monoclinic Hf2ZrSe6 (space group C2/m, #12), 2D slab, number of layers: 1 by PBE+D3(BJ) => VBM depth below vacuum 5.48 eV
rhombohedral IrRu3Se8 (space group R-3, #148) by DFT (PBEsol) (remark: doubtful) => DOS within ~0.4 eV of EF 0.261 states/eV per atom
zincblende indium antimonide (110), film thickness 13.8 Å by DFT (PBEsol) => CBM depth below vacuum 4.03 eV; vs expt.: electron affinity = 4.59 eV (single crystal, (110) face, photoelectric threshold minus gap)
Hf2Ti2CN3 (space group R-3m), (11-20) surface, 7.8 Å film by r2SCAN meta-GGA => E_vac − EF 3.27 eV
Pt5PdSi3 (space group C2) by PET-OMat-S (machine-learned potential) => lowest q = 0 optical phonon frequency ν_opt (minus sign if imaginary) 79.29 cm-1
tetragonal LuScAsP (space group I-4m2, #119) by DFT (PBE) => E_form -1.46 eV/atom
orthorhombic iron monoboride (FeB) (space group Pnma, #62), (001) face, film thickness 7.9 Å by DFT (PBEsol) => E_surf 3.35 J/m2
rutile tin dioxide (110), film thickness 10.1 Å by DFT (PBEsol) => VBM depth below vacuum 7.31 eV; vs expt.: SnO2 (P42/mnm): ionisation energy = 7.9 eV (valence band maximum relative to vacuum)
beta-Sn3N4 (space group P63/m) by PET-MAD-S 1.6 (machine-learned potential) => lowest q = 0 optical phonon frequency ν_opt (minus sign if imaginary) 41.84 cm-1
cubic tungsten (W) (space group Im-3m, #229), (111) face, film thickness 21.1 Å by DFT (PBE) => E_surf 3.54 J/m2; vs expt.: W (Im-3m): mean surface energy = 2.8 J/m² (solid-vapor surface)
spinel MgRh2O4, Cu_Mg center, substituted fraction x = 1/8 by DFT (PBE) => ΔE_sub 4.08 eV
α-TiPt (100), film thickness 4.6 Å by DFT (PBEsol) (remark: doubtful: it includes the strain energy of another functional's geometry) => E_surf 2.06 J/m2
monoclinic TiMoGe2Si2 (space group C2, #5) by PET-OMAD-S (machine-learned potential) => E_form -0.47 eV/atom
monoclinic ordered AlP0.5As0.5 (space group Cm, #8), Cd_Al center (site 2 of 6), substituted fraction x = 1/18 by r2SCAN meta-GGA => length of lattice vector a 13.17 Å, lattice parameter b 3.905 Å, lattice parameter c 11.29 Å, avg. dopant–NN distance (4 neighbors) 2.584 Å, change in average atomic volume 1.083 %
orthorhombic Ti2CN (010) (space group Pmmn, #59), film thickness 6.4 Å by DFT (PBE) => E_vac − EF 3.41 eV
rhombohedral BaHgO2 (11-20) (space group R-3m, #166), film thickness 6.3 Å by DFT (PBE) => VBM depth below vacuum 3.92 eV